Simulation summary

According to ωB97M-V/SMD//B3LYP-D4 with no outer waters, the [InCl(H2O)5]2+ cation in aqueous media (octahedral, singlet) has a WBI of the In-Cl bond of 0.75, a minimum indium–water Wiberg bond index of 0.29 and a largest In–water Wiberg bond order of 0.30.